First-principles data

ordered CrGaSe1.5S1.5 (#8) by PBE0-1/3 (remark: doubtful: it includes the strain energy of another functional's geometry) => excess enthalpy over a mechanical mixture of Cmc21 CrGaSe3 and Cmc21 CrGaS3 11.11 meV per atom